First-principles data

1. BiScS3 (P21/m), electrons: r2SCAN+SOC (remark: The undoped crystal's own electrons and holes change the coefficient by 10 μV/K or more up to 10¹⁸ per cm³ at 900 K, and the second set's often at heavier doping and lower temperature too. Those values hang on the gap, and on giving electrons and holes the same relaxation time. r2SCAN usually makes a gap too narrow. HSE06 gives these bands a gap of 1.39 eV) Seebeck coefficient at 600 K (doping 1e+18 per cm³) -614 μV/K, Seebeck coefficient at 600 K (doping 1e+19 per cm³) -416 μV/K, Seebeck coefficient at 600 K (doping 1e+20 per cm³) -220 μV/K, Seebeck coefficient at 600 K (doping 1e+21 per cm³) -41 μV/K
2. SrCa5S6 (C2/m), electrons: HSE06+SOC Seebeck coefficient at 600 K (doping 1e+18 per cm³) -586 μV/K, Seebeck coefficient at 600 K (doping 1e+19 per cm³) -389 μV/K, Seebeck coefficient at 600 K (doping 1e+20 per cm³) -200 μV/K, Seebeck coefficient at 600 K (doping 1e+21 per cm³) -55 μV/K